Calculated properties

When the etch step (*O)SiF3 + CHF3(g) → *OCHF2 + SiF4(g) (CHF3 breaking the last Si-O back bond; once the site has reacted with 2 HF) on α-cristobalite SiO2(101) with a surface fluorine density of 4.9 nm⁻² (in-plane cell area of 1.63 nm²) is calculated with HSE06-D3(BJ)//r²SCAN+rVV10 with a ωB97M-V cluster correction (remark: not checked against measurements), the adsorption energy before reaction (negative if bound) is -0.17 eV, the reaction energy (from the separated reactants to the separated products) is 0.03 eV, the reaction energy (from the separated reactants to the adsorbed products, before desorption) is -0.21 eV and the desorption energy of the gaseous product is 0.23 eV.
When the reaction SiH4(g) + Cl* → H* + SiH3Cl(g) (exchange with a surface group; the two bonds swap partners) at a surface Si atom on Cl/Si(110) (surface supercell of 1.25 nm²) is calculated with ωB97M-V//r²SCAN+rVV10 with a CCSD(T) cluster correction (remark: not checked against measurements; includes the strain of a crowded layer), the adsorption energy before reaction (negative if bound) is -0.19 eV, the reaction energy (from the separated reactants to the separated products) is -0.45 eV, the reaction energy (from the separated reactants to the adsorbed products, before desorption) is -0.74 eV and the desorption energy of the gaseous product is 0.28 eV.